Compound	Space group	Method	Remark	Alloy formation enthalpy from the Amm2 parent compounds Ag₅Cu and Li₅Cu [meV atom⁻¹]
Li₄AgCu	Amm2, No. 38	DFT (LDA)	doubtful: it includes the strain energy of another functional's geometry	-112.4
LiAg4Cu	Amm2	DFT-HSE06	doubtful: the cell and its end members may not have kept one structure	-65.04